First-principles data

Calculations on HgCu2SiS4 (space group I-42m) (temperature: 600, carriers: holes, doping: 19) with r2SCAN's bands with HSE06's correction to the gap (with spin-orbit coupling) yield a computed band gap with SOC of 1.53 eV. With r2SCAN's bands with HSE06's correction to the gap (with spin-orbit coupling), we obtain for As2Te2Se (space group R-3m) (temperature: 900, carriers: electrons, doping: 19) a computed band gap with SOC of 0.65 eV. Measurements on As2Te2Se (amorphous) find an optical gap of 0.83 eV (298 K, glass; edge at 15% transmission, 0.178 cm thick (absorption about 8 cm-1), optical transmission). With HSE06 hybrid DFT, we obtain for ordered Zr0.25Ti0.75SnO3 (space group I4mm) a computed band gap with SOC of 2.49 eV, a crystallographic density Dx of 5.43 g/cm^3 and an energy above the convex hull of competing phases of 136 meV/atom. With r2SCAN's bands with HSE06's correction to the gap (with spin-orbit coupling), we obtain for TaRhSn (space group F-43m) (temperature: 600, carriers: holes, doping: 19) a computed band gap with SOC of 1.52 eV. Calculations on ordered CdTe0.875S0.125 (space group P-42m) with HSE06 hybrid DFT yield a computed band gap with SOC of 1.23 eV. Calculations on zinc blende beryllium sulfide (temperature: 300, carriers: holes, doping: 19) with r2SCAN's bands with HSE06's correction to the gap (with spin-orbit coupling) yield a computed band gap with SOC of 4.06 eV. In the lab, it shows a band gap of 5.5 eV. Calculations on barium zincate (BaZnO2) (space group P3121) (temperature: 300, carriers: electrons, doping: 19) with r2SCAN's bands with HSE06's correction to the gap (with spin-orbit coupling) yield a computed band gap with SOC of 3.96 eV. Calculations on Zn2CaAs2 (space group P-3m1) (temperature: 600, carriers: electrons, doping: 19) with r2SCAN's bands with HSE06's correction to the gap (with spin-orbit coupling) yield a computed band gap with SOC of 1.13 eV.